DFT results

formula & space group & system & theory & result \\
\hline
CoNiSi4 & No. 123 & -3% biaxial strain in the (001) plane & WC & density of states N(E) averaged over approximately EF ± 0.2 eV 0.180 states/eV per atom \\
Pt2AuSn & No. 225 & - & AM05 & density of states N(E) averaged over approximately EF ± 0.2 eV 0.463 states/eV per atom; avg. Fermi velocity vF 8.654 10⁵ m/s \\